DFT results

unsupported (-101) nanosheet comprising 10 cationic layers of m-Hf$_{0.5}$Zr$_{0.5}$O$_{2}$ (P21/c), bare, with alternating planes of hafnium and zirconium by PBEsol on r²SCAN+rVV10 geometries (remark: not checked against measurements) => surface energy γ (mean of both faces) 1.4 J m-2, energy above the bulk monoclinic (P21/c) polymorph 309.8 meV per cation, absolute vacuum-level difference between the two surfaces 0.01 eV
PtSi [Pnma, #62], (0 1 0) surface plane, axes: 5.7 × 3.6 × 6.0 Å by RPBE//rev-vdW-DF2 (remark: not checked against measurements) => surface energy γ 1.2 J m-2
unsupported (100) slab of rutile GeO$_{2}$ (space group P42/mnm) containing 6 cation layers, unpassivated by r²SCAN on r²SCAN+rVV10 geometries (remark: not checked against measurements) => surface energy γ (mean of both faces) 1.2 J m-2, energy above the bulk P42/mnm rutile phase 314.4 meV per cation, absolute vacuum-level difference between the two surfaces 0.00 eV
RuAl [Pm-3m, #221], (2 -1 1) facet, unreconstructed, vicinal to Al-ended (100), lowest-energy edge termination in PBEsol at midway chemical potentials, whose least coordinated atom is Al with 6 neighbours, stoichiometric by RPBE on rescaled PBEsol geometries (remark: not checked against measurements) => surface energy γ (chemical potentials midway between the pure elements' limits) 1.8 J m-2
t-HfO$_{2}$ (101) slab in vacuum (P42/nmc, 5 cation layers), indexed with a = 3.6 Å, b = 3.6 Å, c = 5.2 Å, coverage of 5 H$_{2}$O per 45 Å² on each surface by LDA on r²SCAN+rVV10 geometries (remark: the same calculation in r2SCAN+rVV10 missed its lab check; it may have no barrier to the lower form; only metastable) => surface energy γ (mean of both faces, relative to the crystal and free H2O at 0 K) -1.1 J m-2, ΔE$_{ads}$ per H$_{2}$O vs. the bare slab (exothermic if negative) -1.427 eV
6-cation-layer brookite TiO$_{2}$(001) slab in vacuum, planes indexed using lattice constants 9.2, 5.4, 5.1 Å, surface oxygen replaced by NH, 2 on each face of the 50 Å² cell by one-shot HSE06 on r²SCAN+rVV10 orbitals and geometries (remark: not checked against measurements) => surface energy γ (mean of both faces, relative to the crystal and free NH3 and H2O at 0 K) 1.6 J m-2, energy of reaction of the bare film with NH$_{3}$ to release H$_{2}$O, per O replaced by NH (exothermic if negative) 1.026 eV
Mo$_{3}$Al [Pm-3n, #223], (1 1 0) surface plane, outer planes as cut: Mo2/Mo2/Al2/Mo2 at depths of 0.0/0.9/1.8/2.6 Å by rev-vdW-DF2 (remark: not checked against measurements) => surface energy γ (at mid-range chemical potentials) 3.7 J m-2, surface energy γ (Al-poor limit) 3.6 J m-2, surface energy γ (Al-rich limit) 3.7 J m-2
NiAl [Pm-3m], (210) surface, unreconstructed, vicinal to (110), second lowest-energy edge termination in PBEsol at midway chemical potentials, whose least coordinated atom is Ni with 8 neighbours, with 0.5 fewer Al atoms per period than the crystal and its terraces would have by r²SCAN+rVV10 on rescaled PBEsol geometries (remark: not checked against measurements) => surface energy γ (chemical potentials midway between the pure elements' limits) 2.8 J m-2
a free-standing (-101) film of 16 cation layers cut from monoclinic (P21/c) ZrO2, bare by r²SCAN+rVV10 (remark: not checked against measurements) => surface energy γ (mean of both faces) 1.7 J m-2, energy above the bulk monoclinic (P21/c) polymorph 228.0 meV per cation, absolute vacuum-level difference between the two surfaces 0.00 eV
Rh$_{2}$Si [Pnma, #62], (1 0 1) surface plane, outer planes as cut: Rh/Rh/Rh/Si at depths of 0.0/0.2/0.4/0.7 Å, number 1 by rising energy of 2 such terminations, which differ deeper down, axes: 5.5 × 3.9 × 7.4 Å by rev-vdW-DF2 (remark: not checked against measurements) => surface energy γ (at mid-range chemical potentials) 2.7 J m-2, surface energy γ (Si-poor limit) 2.6 J m-2, surface energy γ (Si-rich limit) 2.8 J m-2
a free-standing (100) film of 10 cation layers cut from rutile (P42/mnm) SnO2, bare by r²SCAN on r²SCAN+rVV10 geometries (remark: not checked against measurements) => surface energy γ (mean of both faces) 1.5 J m-2, energy above the bulk P42/mnm rutile phase 275.4 meV per cation, absolute vacuum-level difference between the two surfaces 0.01 eV
CuAl [C2/m, #12], (0 0 1) surface plane, outer planes as cut: Al/Al/Al/Cu at depths of 0.0/0.2/0.4/1.7 Å, axes: 12.1 × 4.1 × 6.9 Å by rev-vdW-DF2 (remark: not checked against measurements) => surface energy γ (at mid-range chemical potentials) 1.5 J m-2, surface energy γ (Al-poor limit) 1.6 J m-2, surface energy γ (Al-rich limit) 1.4 J m-2
IrSi [Pnma], (201) surface, outer planes as cut: IrSi/IrSi/Ir/Si at depths of 0.0/1.0/1.2/1.6 Å, axes: 5.6 × 3.3 × 6.3 Å by RPBE//rev-vdW-DF2 (remark: not checked against measurements) => surface energy γ 2.1 J m-2
free-standing α-Al$_{2}$O$_{3}$(0001) slab (corundum, R-3c) with 8 cation layers, indexed with a = 4.8 Å, b = 4.8 Å, c = 13.0 Å, O adatoms in a peroxo configuration, 1 per 20 Å² cell on each face by one-shot HSE06 on r²SCAN+rVV10 orbitals and geometries (remark: not checked against measurements) => surface energy γ (mean of both faces, relative to the crystal and free O2 at 0 K) 2.5 J m-2, energy with respect to the bulk α phase (corundum, R-3c) and gas-phase O$_{2}$ at 0 K 387.5 meV per cation, E$_{ads}$ per O bound as peroxide (vs. bare film + O$_{2}$, negative if favorable) 0.973 eV, ΔIP vs. bare film (bulk VBM reference, mean of both surfaces) 0.82 eV
free-standing rock-salt (Fm-3m) MgO(210) slab with 11 cation layers, unpassivated by LDA on r²SCAN+rVV10 geometries (remark: not checked against measurements) => surface energy γ (mean of both faces) 1.9 J m-2, energy relative to the bulk rock salt (Fm-3m) phase 431.9 meV per cation, absolute vacuum-level difference between the two surfaces 0.00 eV
WAl5 [P6322], (10-11) surface, outer planes as cut: W/Al/Al/Al at depths of 0.0/0.3/0.6/1.0 Å by rev-vdW-DF2 (remark: not checked against measurements) => surface energy γ (at mid-range chemical potentials) 2.3 J m-2, surface energy γ (Al-poor limit) 2.3 J m-2, surface energy γ (Al-rich limit) 2.4 J m-2
ZrSi2 [Cmcm], (011) surface, outer planes as cut: Zr/Si/Si/Zr at depths of 0.0/0.2/0.6/0.8 Å, axes: 3.7 × 14.8 × 3.7 Å by rev-vdW-DF2 (remark: not checked against measurements) => surface energy γ (at mid-range chemical potentials) 2.0 J m-2, surface energy γ (Si-poor limit) 2.0 J m-2, surface energy γ (Si-rich limit) 2.0 J m-2
VSi2 [P6222], (10-10) surface, outer planes as cut: Si/V2/Si/Si2 at depths of 0.0/0.7/1.4/2.0 Å by rev-vdW-DF2 (remark: not checked against measurements) => surface energy γ (at mid-range chemical potentials) 2.8 J m-2, surface energy γ (Si-poor limit) 2.8 J m-2, surface energy γ (Si-rich limit) 2.9 J m-2
free-standing (11-20) film of 8 cation layers cut from hexagonal (P-3m1) La2O3, indexed with a = 3.9 Å, b = 3.9 Å, c = 6.1 Å, no adsorbates by r²SCAN on r²SCAN+rVV10 geometries (remark: not checked against measurements) => surface energy γ (mean of both faces) 1.1 J m-2, energy relative to the bulk hexagonal (P-3m1) phase 363.3 meV per cation, absolute vacuum-level difference between the two surfaces 0.01 eV
Pd$_{2}$Si [P-62m, #189], (20-21) surface plane, outer planes as cut: Pd/Pd2Si/Si/Pd at depths of 0.0/0.1/0.4/0.5 Å by RPBE//rev-vdW-DF2 (remark: not checked against measurements) => surface energy γ (at mid-range chemical potentials) 1.3 J m-2
Mo [Im-3m, #229], (1 0 0) surface plane, no reconstruction by LDA on rescaled PBEsol geometries (remark: not checked against measurements) => surface energy γ 3.7 J m-2; vs measured: Mo (Im-3m): mean surface energy = 1.96 J/m² (solid-vapor, at the melting point)
free-standing rock-salt (Fm-3m) GaN(110) slab with 5 cation layers, unpassivated by LDA on r²SCAN+rVV10 geometries (remark: not checked against measurements; unsure, as the film's gap is nearly or fully closed in r2SCAN+rVV10; it may have no barrier to the lower form; only metastable) => surface energy γ (mean of both faces) 2.2 J m-2, E$_{rel}$ (ref. bulk WZ, P63mc) 1572.7 meV per cation, absolute vacuum-level difference between the two surfaces 0.01 eV
free-standing wz-ZnO(10-10) (bulk space group P6_3mc, thickness of 6 cation layers), 2×1 cell, with 1 × (O replaced by 2 F) on each face per 34 Å² cell by one-shot HSE06 on r²SCAN+rVV10 orbitals and geometries (remark: not checked against measurements) => surface energy γ (mean of both faces, relative to the crystal and free HF and H2O at 0 K) 0.3 J m-2, energy relative to the bulk wurtzite (P63mc) phase and free HF and H2O at 0 K 46.2 meV per cation, substitution energy per O replaced with 2 F, relative to the clean slab, with HF as reactant and H$_{2}$O as by-product (negative if exothermic) -1.561 eV, ΔIP vs. bare film (bulk VBM reference, mean of both surfaces) 0.80 eV
a free-standing (111) film of 2 cation layers cut from cubic (fluorite, Fm-3m) CeO2, bare by r²SCAN on r²SCAN+rVV10 geometries (remark: not checked against measurements) => surface energy γ (mean of both faces) 0.8 J m-2, energy relative to the bulk cubic (fluorite, Fm-3m) phase 668.2 meV per cation, absolute vacuum-level difference between the two surfaces 0.00 eV